DFT results

Q: What does ωB97M-V/SMD//B3LYP-D4 give for the first transition state in the aqueous oxidation of the Si-Ge bond of SiH(GeH3)(OH)-GeH3 (a cluster model of SiGe) by H2O2 with NH3 (3 further explicit waters, etchant at 1 mol/L, its parts already together, multistep oxidation; at this point: Si-O forms and H transfer)?
A: The Si-Ge Wiberg bond order (bond to the leaving group) is 0.95, the intrinsic atomic orbital charge on the central Si is 0.78 e, the intrinsic atomic orbital charge on the leaving Ge is 0.18 e and the Si-O Wiberg bond order (forming bond) is 0.11.

Task: estimate the ωB97M-V/SMD//B3LYP-D4 result for TS2 for Si–Ge bond cleavage in SiH$_{2}$(GeH$_{3}$)-GeH$_{3}$ (SiGe cluster model) by aqueous HF$_{2}$⁻ (no further explicit waters, etchant at 1 mol/L, associative path; at this point: Si-Ge breaks).
Answer: Si-Ge Wiberg bond order (bond to the leaving group) 0.49, intrinsic atomic orbital charge on the central Si 0.77 e and intrinsic atomic orbital charge on the leaving Ge -0.20 e

Q: What does ωB97M-V/SMD//B3LYP-D4 give for the earliest transition state on the aqueous HO$_{2}$⁻ oxidation path of the Si-Ge bond of the SiGe cluster Si(GeH$_{3}$)(SiH$_{3}$)(OH)-GeH$_{3}$ (3 further explicit waters, etchant at 1 mol/L, multistep oxidation; at this point: Si-O forms)?
A: The Si-Ge Wiberg bond order (bond to the leaving group) is 0.87, the intrinsic atomic orbital charge on the central Si is 0.67 e, the intrinsic atomic orbital charge on the leaving Ge is 0.12 e and the Si-O Wiberg bond order (forming bond) is 0.17.

Q: What does ωB97M-V/SMD//B3LYP-D4 give for TS1 for Si–Ge bond cleavage in Si(GeH$_{3}$)(SiH$_{3}$)(OH)-GeH$_{3}$ (SiGe cluster model) by aqueous HF$_{2}$⁻ (3 further explicit waters, etchant at 1 mol/L, associative path; at this point: Si-F forms and 2 H transfers)?
A: The Si-Ge Wiberg bond order (bond to the leaving group) is 0.85, the intrinsic atomic orbital charge on the central Si is 0.71 e, the intrinsic atomic orbital charge on the leaving Ge is 0.08 e and the Si-F Wiberg bond order (forming bond) is 0.17.

Q: What does ωB97M-V/SMD//B3LYP-D4 give for intermediate IM2 in the Si-Ge bond-breaking reaction of HF$_{2}$⁻(aq) with the SiGe model cluster Si(GeH$_{3}$)(SiH$_{3}$)(OH)-GeH$_{3}$ (3 further explicit waters, etchant at 1 mol/L, associative path; at this point: with the bond broken and a new group on the center)?
A: The Si-Ge Wiberg bond order (bond to the leaving group) is 0.14, the intrinsic atomic orbital charge on the central Si is 1.09 e, the intrinsic atomic orbital charge on the leaving Ge is -0.30 e and the Si-F Wiberg bond order (new bond) is 0.55.

Q: What does ωB97M-V/SMD//B3LYP-D4 give for the aqueous-phase intermediate of the oxidation of SiF$_{3}$-Ge(GeH$_{3}$)$_{3}$, a SiGe cluster model, at its Si-Ge bond by the HO$_{2}$⁻ anion (3 further explicit waters, etchant at 1 mol/L, multistep oxidation; at this point: adduct)?
A: The Si-Ge Wiberg bond order (bond to the leaving group) is 0.81, the intrinsic atomic orbital charge on the central Si is 1.72 e, the intrinsic atomic orbital charge on the leaving Ge is -0.23 e and the Si-O Wiberg bond order (new bond) is 0.55.

Task: estimate the ωB97M-V/SMD//B3LYP-D4 result for the first transition state (TS1) in the aqueous reaction of H2O with SiF$_{3}$-Ge(SiH$_{3}$)$_{3}$ (SiGe model cluster, Si-Ge bond cleavage) (3 further explicit waters, in pure water, associative path; at this point: Si-O forms and H transfer).
Answer: Si-Ge Wiberg bond order (bond to the leaving group) 0.88, intrinsic atomic orbital charge on the central Si 1.73 e, intrinsic atomic orbital charge on the leaving Ge -0.38 e and Si-O Wiberg bond order (forming bond) 0.24

Q: What does ωB97M-V/SMD//B3LYP-D4 give for the first transition state in the aqueous oxidation of the Si-Ge bond of Si(OH)$_{3}$-Ge(GeH$_{3}$)$_{3}$ (a cluster model of SiGe) by H$_{2}$O$_{2}$ (3 further explicit waters, etchant at 1 mol/L, multistep oxidation; at this point: Si-O forms and H transfer)?
A: The Si-Ge Wiberg bond order (bond to the leaving group) is 0.81, the intrinsic atomic orbital charge on the central Si is 1.58 e, the intrinsic atomic orbital charge on the leaving Ge is -0.23 e and the Si-O Wiberg bond order (forming bond) is 0.36.

Q: What does ωB97M-V/SMD//B3LYP-D4 give for the third transition state in the aqueous cleavage of the Si-Ge bond of Si(OH)F2-GeH3 (a cluster model of SiGe) by HF2⁻ (3 further explicit waters, etchant at 1 mol/L, associative path; at this point: Si-Ge breaks)?
A: The Si-Ge Wiberg bond order (bond to the leaving group) is 0.08, the intrinsic atomic orbital charge on the central Si is 2.05 e and the intrinsic atomic orbital charge on the leaving Ge is -0.39 e.